Relaxed structures from a DFT study of Ge on Si's site next to Ti on Si's site in SiC (P63mc); 4H polytype, on the Si site with 4 C at 1.89 to 1.90 Å and the Si site with 4 C at 1.88 to 1.89 Å

They can include metastable forms, forms that only their symmetry keeps from distorting, and reference structures, such as a clean host or a free molecule. Many lattices were held, and may come from another functional. Learned potentials proposed many of the starting structures, and made any amorphous part.

A supercell with the defect (80 C, 1 Ge, 78 Si and 1 Ti atoms), relaxed in r2SCAN:
160
Lattice="-6.1558 10.6622 0 7.6948 -2.6655 -10.0772 -12.3116 -5.3311 0" pbc="T T T"
Si -6.155 -5.331 -10.069
Si -6.158 -0.003 -10.075
Si -7.698 2.665 -10.075
Si -4.625 2.66 -10.067
Si -1.531 2.662 -10.062
Si -3.076 5.338 -10.063
C -6.156 -5.33 -8.161
C -3.068 -5.327 -8.198
C -7.702 -2.661 -8.198
C -4.61 -2.658 -8.197
C -1.537 -2.663 -8.189
C 1.54 -2.664 -8.188
C 4.615 -2.673 -8.197
C -9.236 0 -8.191
C -6.159 0 -8.188
C -3.075 0.005 -8.191
C -0.002 0.002 -8.19
C 3.069 0.004 -8.198
C -10.773 2.658 -8.198
C -7.696 2.664 -8.187
C -4.621 2.663 -8.182
C -1.533 2.665 -8.178
C 1.538 2.666 -8.189
C -6.15 5.334 -8.19
C -3.077 5.335 -8.179
C 0 5.331 -8.19
Si -4.592 -6.233 -7.571
Si -3.076 -3.552 -7.562
Si 0.001 -3.553 -7.557
Si -6.156 -3.524 -7.571
Si -7.699 -0.886 -7.557
Si -4.614 -0.879 -7.561
Si -1.54 -0.886 -7.558
Si 1.532 -0.887 -7.558
Si 4.591 -0.902 -7.572
Si -9.234 1.774 -7.557
Si -6.158 1.776 -7.554
Si -3.077 1.78 -7.555
Si 0.001 1.777 -7.553
Si 3.076 1.778 -7.561
Si -7.686 4.442 -7.562
Si -4.615 4.442 -7.556
Si -1.538 4.444 -7.554
Si 1.538 4.443 -7.558
Si -3.081 7.107 -7.552
Si -0.001 7.108 -7.561
C -7.814 -6.287 -5.709
C -9.237 -3.553 -5.664
C -3.077 -3.552 -5.666
C -6.155 -3.42 -5.706
C -10.774 -0.888 -5.662
C -7.704 -0.874 -5.662
C -4.606 -0.858 -5.671
C -1.546 -0.885 -5.663
C 1.512 -0.888 -5.663
C -12.313 1.776 -5.664
C -9.226 1.764 -5.663
C -6.154 1.778 -5.662
C -3.073 1.786 -5.662
C -0.001 1.778 -5.659
C -10.657 4.379 -5.706
C -7.664 4.44 -5.672
C -4.611 4.438 -5.663
C -1.536 4.445 -5.66
C -6.157 7.108 -5.663
C -3.091 7.089 -5.658
Ti -6.16 -5.332 -5.113
Si -4.604 -2.627 -5.054
Si -9.194 5.325 -5.054
Si -1.537 -2.663 -5.041
Si -7.706 -2.644 -5.038
Si -12.31 -0.001 -5.037
Si -9.235 0 -5.037
Si -6.156 0.006 -5.041
Si -3.073 0.015 -5.039
Si -0.012 0.002 -5.036
Si 3.047 -0.003 -5.04
Si -10.76 2.648 -5.038
Si -7.69 2.665 -5.041
Si -4.615 2.665 -5.039
Si -1.536 2.671 -5.037
Si 1.536 2.667 -5.037
Si -6.141 5.331 -5.041
Si -3.079 5.322 -5.036
Si -4.621 7.996 -5.039
Si -1.557 7.974 -5.038
C -9.251 -5.333 -3.151
C -4.614 -2.595 -3.177
C -6.159 0.007 -3.152
C -7.689 2.659 -3.153
C -9.171 5.298 -3.177
C -6.142 5.33 -3.152
C -7.696 7.996 -3.151
C -4.619 7.995 -3.151
C -10.773 -2.665 -3.148
C -7.696 -2.664 -3.148
C -12.31 0 -3.148
C -9.234 0 -3.148
C -3.073 0.013 -3.15
C -0.007 0.001 -3.148
C -13.86 2.652 -3.149
C -10.772 2.664 -3.148
C -4.615 2.665 -3.15
C -1.536 2.669 -3.148
C -12.376 5.293 -3.101
C -3.076 5.324 -3.148
Si -10.781 -4.443 -2.518
Si -7.719 -4.443 -2.513
Si -12.311 -1.776 -2.517
Si -9.234 -1.776 -2.517
Si -6.16 -1.763 -2.522
Si -3.07 -1.76 -2.522
Si -13.853 0.881 -2.517
Si -10.77 0.887 -2.517
Si -7.693 0.889 -2.52
Si -4.617 0.89 -2.52
Si -1.538 0.896 -2.516
Si -12.323 3.532 -2.512
Si -9.222 3.543 -2.522
Si -15.394 3.551 -2.519
Si -6.153 3.553 -2.522
Si -3.076 3.551 -2.517
Ge -10.764 6.223 -2.518
Si -7.675 6.217 -2.521
Si -4.611 6.218 -2.52
Si -6.157 8.884 -2.52
C -10.775 -4.443 -0.624
C -12.311 -1.777 -0.62
C -9.231 -1.775 -0.625
C -6.153 -1.777 -0.625
C -13.85 0.886 -0.624
C -10.769 0.889 -0.624
C -7.693 0.889 -0.625
C -4.617 0.888 -0.626
C -1.539 0.891 -0.62
C -12.312 3.545 -0.616
C -15.39 3.553 -0.624
C -9.233 3.556 -0.626
C -6.157 3.555 -0.628
C -3.077 3.552 -0.62
C -13.858 6.223 -0.616
C -10.769 6.221 -0.55
C -7.694 6.219 -0.626
C -4.617 6.22 -0.627
C -9.233 8.884 -0.628
C -6.156 8.883 -0.627
Si -10.769 -2.664 -0.004
Si -7.693 -2.664 0.001
Si -12.308 0.002 -0.004
Si -9.232 0.001 0
Si -6.155 0 0
Si -3.079 -0.002 -0.005
Si -0.001 -0.004 -0.005
Si -10.771 2.666 0.001
Si -7.695 2.666 -0.002
Si -4.621 2.666 -0.005
Si -6.155 5.331 -0.001
Si -3.08 5.332 -0.004
Si -7.695 7.996 -0.002
Si -4.618 7.996 -0.002
